Calculated properties

When trigonal cesium potassium manganese bromide (Cs3KMn2Br8) (P-3m1) is calculated with r²SCAN+U+rVV10, the CBM effective mass is 0.51 m₀.
When hexagonal Sr(OH)Cl (strontium chloride hydroxide) (P63mc) is calculated with r2SCAN, the CBM effective mass is 0.43 m₀.
We ran r²SCAN+rVV10 on orthorhombic potassium mercury aluminum selenide (KHg2AlSe4) (I222) and found that its CBM effective mass is 0.24 m₀.
We ran r²SCAN+rVV10 on orthorhombic barium indium titanium selenide (Ba2InTiSe5) (Cmc21) and found that its CBM effective mass is 5.80 m₀.
When monoclinic C12H4F6 (C2/c) is calculated with r²SCAN+rVV10, the CBM effective mass is 11.00 m₀.
When monoclinic Ca(SH)Cl (C2/m) is calculated with r²SCAN+rVV10, the CBM effective mass is 0.96 m₀.
When rhombohedral Ca3Si9B36C (R3m) is calculated with r2SCAN, the CBM effective mass is 0.64 m₀.
We ran r²SCAN+rVV10 on BSe (R-3m) and found that its CBM effective mass is 0.35 m₀.
When CsAgCoCl4 (P21/m) is calculated with r²SCAN+U+rVV10, the CBM effective mass is 9.20 m₀.
When Sr5V3O12F (P63/m) is calculated with r2SCAN, the CBM effective mass is 17.00 m₀.
We ran r²SCAN+rVV10 on orthorhombic Tl2Ag2GeTe4 (Fmm2) and found that its CBM effective mass is 0.22 m₀.
When orthorhombic calcium platinum oxide (Ca2PtO4) (Pbca) is calculated with r2SCAN, the CBM effective mass is 2.30 m₀.
We ran r²SCAN+U+rVV10 on monoclinic lead cadmium manganese chloride (PbCd2MnCl8) (P2/m) and found that its CBM effective mass is 0.73 m₀.
When triclinic lithium manganese bromide (LiMnBr4) (P-1) is calculated with r²SCAN+U+rVV10, the CBM effective mass is 2.30 m₀.
We ran r2SCAN on Ba2Mg3F10 (C2/m) and found that its CBM effective mass is 0.53 m₀.
We ran r²SCAN+rVV10 on triclinic C26H22N4O2 (P-1) and found that its CBM effective mass is 9.40 m₀.